Computed values

When (Zn, Ti)-codoped w-Al₀.₆₇Sc₀.₃₃N with Zn on 2.08% and Ti on 2.08% of cation sites (fully relaxed, one Al₃₀Sc₁₆TiZnN₄₈ SQS, lowest unconstrained polarization switching pathway found for 48 f.u.) is calculated with HSE06 on r2SCAN+rVV10 geometries, the calculated E_gap (at the transition state) is 2.7 eV.
We ran PBEsol on ZrO₂ + 6.25 at.% La (cation basis), orthorhombic Pbca, antipolar, with 1.56% of O sites empty to balance the dopant charge (in-plane lattice fixed to the polar phase's (111) plane at -2% biaxial strain, most stable orientation of this phase, one Zr₃₀La₂O₆₃ special quasirandom structure) (remark: not checked against measurements) and found that its calculated E_gap (counting any defect levels) is 3.4 eV.
We ran HSE06 on r2SCAN+rVV10 geometries on titanium-doped ZrO₂, antipolar orthorhombic phase (Pbca), dopant concentration 12.5% of cation sites (in-plane lattice fixed to the polar phase's (111) plane at -2% biaxial strain, most stable orientation of this phase, one Zr₂₈Ti₄O₆₄ special quasirandom structure) (remark: not checked against measurements) and found that its calculated E_gap (counting any defect levels) is 4.7 eV.
We ran HSE06 on r2SCAN+rVV10 geometries on monoclinic (P21/c) ZrO2 with Pr on 18.8% of the cation sites and compensating vacancies on 4.69% of the O sites (stress-free, one quasi-random Zr26Pr6O61 cell) (remark: not checked against measurements; 4f levels left out) and found that its calculated E_gap (counting any defect levels) is 5.3 eV.
When rock salt ZnO with Li on 16.7% of the cation sites and Sc on 16.7% of the cation sites (stress-free, one quasi-random Zn32Li8Sc8O48 cell) is calculated with HSE06 on r2SCAN+rVV10 geometries (remark: this method missed its lab check), the calculated E_gap (counting any defect levels) is 3.7 eV.